Simulation summary

| Formula | Symmetry | System | Theory | Remark | Result |
|---|---|---|---|---|---|
| Ag5 Al1 | Pmmn | neutral Ag-site vacancy (site 2 of 3), 24-atom cell, Al-rich growth conditions | AM05 | doubtful: it includes the strain energy of another functional's geometry | formation energy E$_{f}$ 1.00 eV |
| (001) Al1 Se8 W4 surface | F$\bar{4}$3m | 15.2 Å thick | r2SCAN | - | mean nearest-neighbour distance 2.437 Å; slab thickness d between the centres of the outermost atoms 13.22 Å; minimum nearest-neighbour distance 2.404 Å |
| (110) Cu4 Rh1 Zn5 surface | P4/mmm | 8.3 Å thick | BEEF-vdW | - | calculated electronic band gap 0.00 eV |
| Pd2NiGe4 | R-3m | (11-20) surface, 5.8 Å film | HSE12s | - | WF 4.81 eV |
| Hf1 S2 Se2 Ti1 | Pm | atomically thin sheet, thickness of 2 layers | LDA | doubtful | WF 5.77 eV |
| Ca3 Cu2 Mg2 P4 | P$\bar{3}$m1 | neutral Cu-on-P antisite (7-fold site), supercell of 33 atoms | r2SCAN | - | calculated energy of the lowest unoccupied state relative to the highest occupied state 0.043 eV |
| (100) Ag1 Ir1 Mo1 W1 surface | Pmma | 8.9 Å thick | r²SCAN+SOC | - | DOS near E$_{F}$ (about ±0.2 eV) 0.751 states/eV per atom |
| AgCNS | Pnnm | Hg substituting for Ag, 1 in 8 | HSE06 | - | lattice parameter along the a axis 7.290 Å; b 11.53 Å; c-axis lattice parameter 4.333 Å; average distance from the dopant atom to the nearest neighboring atom 2.527 Å; volumetric strain based on volume per atom 3.306 % |
| In5As3Sb2 | C2/m | - | HSE06 | doubtful: it includes the strain energy of another functional's geometry | enthalpy of formation -0.04 eV/atom |
| L12 TiAl3 | Pm-3m | Ta substituting for Ti, 1 in 8 | WC | - | DOS near E$_{F}$ (about ±0.4 eV) 0.564 states/eV per atom |
| Ag1 Cl3 Mg1 | P2$_{1}$/m | - | HSE06 | - | calculated largest spacing between adjacent energy levels near the Fermi level 4.331 eV; calculated energy of the lowest unoccupied state relative to the highest occupied state 4.331 eV |
| (100) Ge1 K1 N1 O1 surface | Pca2$_{1}$ | 11.5 Å thick | PBEsol | - | surface formation energy 0.87 J m-2 |
| Ag1 Au1 Sc1 | - | slab cut parallel to the (100) plane, ca. 9 Å thick, outermost silver exchanged for zinc | r2SCAN | - | WF 3.57 eV |
| Mo1 Sb1 Ti2 | P4/mmm | Ag incorporated on the Ti sublattice, substitution level 1/16 | AM05 | doubtful: it includes the strain energy of another functional's geometry | substitution energy 1.85 eV |
| paramelaconite (Cu$_{4}$O$_{3}$) | - | P incorporated on the Cu sublattice (4-fold site), substitution level 1/16 | BEEF-vdW | - | DOS near E$_{F}$ (about ±0.4 eV) 0.437 states/eV per atom; spin polarization near E$_{F}$ 6.52 %; net μ$_{spin}$ per cell 2.338 μ_B; maximum spin magnetic moment on a single atom 0.323 μ_B |
| Ni1 Pt1 V3 | Cmcm | - | r2SCAN | - | mean nearest-neighbour (NN) distance of platinum for a coordination number of 12 2.629 Å |
| As1 H3 K3 Na3 P2 | R3 | - | PET-MAD-S 1.6 (machine-learned potential) | - | enthalpy of formation -0.42 eV/atom |
| Co2 Mn1 Sn1 | P4/mmm | neutral Sn-site vacancy, supercell of 32 atoms | r²SCAN+rVV10 | - | DOS near E$_{F}$ (about ±0.4 eV) 0.498 states/eV per atom; spin polarization near E$_{F}$ -17.04 %; net μ$_{spin}$ per cell 50.29 μ_B; maximum spin magnetic moment on a single atom 3.644 μ_B |
| bridgmanite (MgSiO3) | Pnma | C substituting for O (4-fold site), 1 in 24 | vdW-DF2 | - | net μ$_{spin}$ per cell 2 μ_B; maximum spin magnetic moment on a single atom 0.815 μ_B |
| Co1 Ni2 Pt2 | R3m | - | MACE-MPA-0 (machine-learned potential) | without LO-TO splitting | maximum zone-center phonon frequency (no LO-TO splitting) 251 cm⁻¹ |
| Pb3SSe2 | P21/m | (010) surface, 6.4 Å film | r2SCAN | - | electron affinity (EA) 3.86 eV |
| (100) Ca5 La1 N4 surface | C2/m | 7.6 Å thick | r²SCAN+SOC | - | surface formation energy 0.64 J m-2 |
| Rh1 Sc2 Zn1 | Fm$\bar{3}$m | - | PET-MAD-S 1.6 (machine-learned potential) | - | longitudinal sound velocity v$_{l}$ (polycrystalline) 5.123 km/s; polycrystalline shear wave velocity 2.582 km/s; Debye characteristic temperature from elastic data 332.5 K |
| Al3 Nb2 Pt1 | R$\bar{3}$m | - | r2SCAN | - | C$_{33}$ 371.2 GPa; C$_{44}$ 118.0 GPa; VRH Poisson's ratio 0.233; longitudinal sound velocity v$_{l}$ (polycrystalline) 6.424 km/s; polycrystalline shear wave velocity 3.789 km/s; Debye characteristic temperature from elastic data 499.6 K |